Calculated properties

At the rev-vdW-DF2//r²SCAN+rVV10 level, the reaction GeH4(g) + NH2* → NH(GeH3)* + H2(g) (exchange with a surface group; the two bonds swap partners) at a surface Ga atom on otherwise clean GaN(10-10) surface (H adsorbed on a neighbouring N atom, 1.32 nm² slab cell) (remark: not checked against measurements) shows a ΔE_ads before reaction (negative if bound) of -0.43 eV, an overall reaction energy, from separated reactants to separated products of -0.20 eV, an energy of the adsorbed products relative to the separated reactants, before desorption of -0.31 eV and an energy needed to release the adsorbed product into the gas phase of 0.11 eV.
At the r2SCAN level, an O interstitial defect near the Al2SiO5–GaN(0001) interface (5.4 Å into the GaN from interface 2, the N face, (000-1), of GaN against Al2SiO5, bonded to 4 Ga at charge +2, bonded to 3 Ga at charge -2) (remark: one site in one model; the same calculation in HSE06 missed its lab check) shows an effective electron correlation energy, U_eff, of the defect in charge state -1 of -1.11 eV.
At the HSE06 on r²SCAN geometries level, an O atom (bonded to 3 Ga at 1.83 to 2.02 Å) in amorphous-phase Ga2O3 (no defects, quench #5) (remark: such values missed their lab check; a learned potential made the glass) shows a ¹⁷O quadrupolar coupling constant C_Q of 5.36 MHz.
At the r²SCAN+rVV10//rev-vdW-DF2 level, bond cleavage in Si3H8* giving SiH3SiHSiH3* + H* on Si-terminated C54-TiSi2(111) after preadsorption of 5.9 I atoms nm⁻² (lateral cell area: 1.36 nm²) (remark: the same calculation in rev-vdW-DF2 missed its lab check on clean surfaces' barriers; the layer has a lower arrangement that the search missed) shows an ETS relative to the gas-phase reactant of 0.81 eV.
According to optB88-vdW//rev-vdW-DF2, CH2CCHCCH adsorbed on Al/Ir-terminated IrAl(110) precovered with 11.7 Al per nm² (1.02 nm² cell) (remark: the same calculation in rev-vdW-DF2 missed its lab check on clean surfaces; the surface itself rearranges; an adsorbed state may be short-lived) has an E_ads (negative if bound) of -4.02 eV and an adsorption energy difference from the bare surface (positive if weaker) of -0.63 eV.
At the HSE06 on r²SCAN geometries level, an O atom (bonded to 2 In and 2 Zn; 3.53 Å from the defect) at interstitial H (charge +1; as a hydroxyl; nearest metals Zn at 2.4 Å, Ga at 2.6 Å, Zn at 2.6 Å, Zn at 2.7 Å and In at 2.8 Å) in a-InGaZnO (In:Ga:Zn = 5:1:6) (remark: such values missed their lab check; a learned potential made the glass) shows a ¹⁷O quadrupolar coupling constant C_Q of -2.23 MHz.
According to r2SCAN, substitutional chlorine on the oxygen site adjacent to substitutional fluorine on the oxygen site in monoclinic ZrO2 (net charge 0, at the O lattice position having 3 Zr atoms 2.05 to 2.16 Å away) has a net Bader charge of one zirconium atom located 3.0 Å from the center of the defect, for the lower-valued of 2 kinds of site there of 2.60 e, a Bader charge on a single Zr atom at 3.0 Å from the defect centre, the higher of 2 distinct values there of 2.66 e, a net Bader charge of one oxygen atom located 3.3 Å from the centre of the defect of -1.30 e, a net Bader charge of one oxygen atom located 3.5 Å from the centre of the defect of -1.30 e, a net Bader charge of one oxygen atom located 3.7 Å from the center of the defect, for the lower-valued of 2 kinds of site there of -1.36 e and a Bader charge on a single O atom at 3.7 Å from the defect centre, the higher of 2 distinct values there of -1.30 e.
At the r2SCAN level, S at the [1-100](11-22) STGB in hcp Ru (tilt axis [1-100], boundary plane (11-22)) (1 solute atom per 0.95 nm²) (remark: not checked against measurements; the host has moments that may be an artifact) shows a ΔE_seg,FS from substitutional bulk Ru, solute in as-cleaved position, negative if bound of -4.21 eV.
At the RPBE level, one adsorbed Cu atom on an Fe(100) substrate (remark: the same calculation in r2SCAN+rVV10 missed its lab check on barriers) shows a hopping barrier along the easiest diffusion direction of 0.485 eV and an Ea (exchange mechanism, adatom with surface atom) of 0.639 eV.
At the LAK + defect scattering theory level, nitrogen at an interstitial site adjacent to a missing aluminum atom in orthorhombic Al2Ti (#65) (vacancy on the 2d Al site, in a hole beside the vacant site, with the a axis shorter than b) (remark: not checked against measurements) shows an orientationally averaged specific residual resistivity (dilute limit) of 18.8 μΩ cm per at.%.
At the r²SCAN+rVV10 level, TiO2-terminated tetragonal SrTiO3(001), initially bare, with 5.0 O per nm² each replaced by 2 Br (A = 1.21 nm² per surface cell) (remark: a rebuilt layer, which a real surface needn't reach) shows a mean net atomic charge (Bader) before modification, surface Ti that gains 1 added Br neighbours of 2.31 e, a mean atoms-in-molecules (AIM) Bader charge after the modification for surface Ti having 1 added Br in its coordination shell of 2.30 e, a mean d(Ti–O) of intact back bonds, pre-modification, surface Ti receiving 1 added Br of 1.940 Å and an average length of the unbroken Ti–O back bonds after surface modification, for surface Ti atoms with 1 added Br attached of 1.934 Å.
According to DD-PBE0, H at an interstitial site in amorphous Sn-Zn oxide (Sn:Zn = 1:2 at. ratio) (site-averaged) (remark: a learned potential made the glass; not checked against measurements) has a smallest single-jump barrier for the proton to move to another O, charge +1 of 0.64 eV.
According to r²SCAN+rVV10//rev-vdW-DF2, the reaction Ni(EtCp)2* → Ni(cyclo[C(CHCH3)CHCHCHCH])(EtCp)* + H* on Ni/Si-terminated NiSi(111) precovered with 7.8 Ni per nm² (lateral cell area: 1.54 nm²) (remark: the same calculation in rev-vdW-DF2 missed its lab check on clean surfaces' barriers; the clean surface was searched harder than the layer; it binds differently on the clean surface) has a change in apparent activation energy relative to the clean surface, both measured from the gas phase of -0.52 eV.
At the rev-vdW-DF2 level, the decomposition of adsorbed Al(N(CH3)2)F to surface-bound Al(N(CH3)2) and an adsorbed fluorine atom on the Al/Ru-terminated (110) surface of RuAl (remark: this method missed its lab check; the top lies below the separated reactants or products) shows a transition-state energy relative to the adsorbed reactant of 0.94 eV.
According to LDA, polar orthorhombic (Pca21) HfO2 with Ba on 6.25% of the cation sites and Nb on 12.5% of the cation sites (stress-free, one quasi-random Hf26Nb4Ba2O64 cell, single domain, axis 1 the long one and 3 along the polarization as counted from fluorite) (remark: not checked against measurements) has a 33 component of the piezoelectric strain tensor d of -1.9 pm/V, a 31 component of the piezoelectric strain tensor d of -2.7 pm/V, a 32 component of the piezoelectric strain tensor d of -3.5 pm/V, a 15 component of the piezoelectric strain tensor d of -2.8 pm/V, a 24 component of the piezoelectric strain tensor d of 7.2 pm/V and a thin-film piezoelectric coefficient d33,f along c, substrate-clamped of -4.05 pm/V.
According to rev-vdW-DF2, the band of the rock of CH3 bonded to three Mo (the higher in wavenumber of 2 such; one mode per cell) at the reacting site after the step Pt(MeCp)Me3 → Pt(MeCp)Me2* + Me* on clean Mo(110) (A_cell = 1.1 nm²) (remark: such values missed their lab check in r2SCAN+rVV10; other bonds also changed, which the equation doesn't show; the product may have lower forms) has a harmonic normal-mode frequency of 660 cm⁻¹.
At the HSE06 on r²SCAN geometries level, an O atom (bonded to 3 In and 1 Zn; 2.72 Å from the defect) at an O vacancy holding one H (charge +1; as H on metal; the missing O was bonded to 3 In and 1 Zn; nearest metals In at 1.8 Å, Zn at 2.0 Å, In at 2.2 Å, Ga at 3.5 Å and Zn at 3.7 Å) in a-InGaZnO (In:Ga:Zn = 2:1:2) (remark: such values missed their lab check; a learned potential made the glass; includes a lasting rearrangement of the glass) shows a ¹⁷O quadrupolar coupling constant C_Q of -2.63 MHz.
According to r²SCAN+rVV10, the band of the symmetric N-H stretch of weakly hydrogen-bonded NH2 bonded to Si (3 modes per cell) at the reacting site before the step N-H* + SiPh(OMe)3 → N-SiPh(OMe)2* + MeOH on β-Si3N4(0001) with NH2 and NH coverages of 6.0 and 6.0 nm⁻² (A_cell = 1.5 nm²) (remark: such values missed their lab check in r2SCAN+rVV10; rough for a hydrogen-bonded group) has a Morse estimate of the anharmonic vibrational wave number of 3339 cm⁻¹.
According to HSE06 on r²SCAN+rVV10 geometries, polar orthorhombic (Pca21) HfO2 with Gd on 6.25% of the cation sites and compensating vacancies on 1.56% of the O sites (clamped to the polar phase's (001) plane at +3% biaxial strain, in its own lowest orientation, one quasi-random Hf30Gd2O63 cell) (remark: not checked against measurements; 4f levels left out) has a highest occupied level relative to that of the polar Pca2_1 film, aligned at the anions of -0.03 eV and a ΔEC relative to the polar Pca21 film (aligned at the anions) of 0.05 eV.
At the r2SCAN level, a Zn atom (bonded to 5 O at 2.01 to 2.18 Å) in amorphous GaZnO_x (Ga/Zn = 1/5) (no defects, quench #4) (remark: such values missed their lab check; a learned potential made the glass) shows a ⁶⁷Zn NMR quadrupolar coupling parameter C_Q of 14.5 MHz and a η (EFG) of 0.61.
At the r2SCAN level, nitrogen vacancy near the Si3N4/GaN(1-100) interface (2.5 Å from interface 2 in a-Si3N4, coordinated by 3 Si) (remark: one site in one model; one charge is only metastable; the same calculation in HSE06 missed its lab check) shows an Et − Ev (+1/0), GaN of 2.50 eV and an Et − Ev (0/-1), GaN of 3.24 eV.
According to r²SCAN+rVV10, a parallel bilayer of Bi2Te3 in AbCaB BcAbC stacking (sites lettered from the bottom, anions in capitals) (remark: not checked against measurements) has an energy relative to AbCaB CaBcA stacking of 135.25 meV per unit cell and an interlayer separation measured between the facing planes of atoms of 3.997 Å.
According to binary-encounter-Bethe (BEB) theory on G0W0 levels//ωB97X-D3(BJ), gaseous SnF(dmamp) (name: (1-dimethylamino-2-methyl-2-propoxo)fluorotin) (remark: not checked against measurements) has an energy of the electron-impact ionisation cross-section maximum of 77 eV.
At the HSE06 level, an N vacancy near the pseudomorphic Al0.5Ga0.5N/GaN(0001) interface (d = 1.5 Å from interface 2 into Al0.5Ga0.5N, the N face (000-1) of GaN against Al0.5Ga0.5N, Al_2Ga_2 coordination) (remark: one site in one model; this method missed its lab check) shows an isotropic 69Ga hyperfine parameter at the most spin-polarized atom in charge state +2 of 96.6 MHz.